Computed values

interstitially incorporated Rh in amorphous GeS₂, charge +3, mean over cells' lowest sites by r²SCAN (remark: this method missed its lab check; a learned potential made the glass; the guest binds to a flaw of the glass in some cells; charge or spin leaves the guest in some cells; an electronic state is unsure) → distance from Rh to its nearest neighbor 2.30 Å
interstitially incorporated Rh in amorphous TeO₂, charge +1, mean over cells' lowest sites by r²SCAN (remark: this method missed its lab check; a learned potential made the glass) → distance from Rh to its nearest neighbor 2.00 Å
an extra Rh atom in amorphous TiSi2O6, charge +2, mean over cells' lowest sites by r²SCAN (remark: this method missed its lab check; a learned potential made the glass) → distance from Rh to its nearest neighbor 1.99 Å
one Rh interstitial in phosphorus-doped silica glass with one P per eight Si, charge -1, mean over cells' lowest sites by r²SCAN (remark: this method missed its lab check; the glass is a bond-switching model) → distance from Rh to its nearest neighbor 2.04 Å
single Rh interstitial in amorphous SiOₓ, x = 1.5, charge -1, mean over cells' lowest sites by r²SCAN (remark: this method missed its lab check; the glass is a bond-switching model) → distance from Rh to its nearest neighbor 2.23 Å
interstitially incorporated Rh in amorphous La₂Si₂O₇, charge +2, mean over cells' lowest sites by r²SCAN (remark: this method missed its lab check; a learned potential made the glass) → distance from Rh to its nearest neighbor 1.99 Å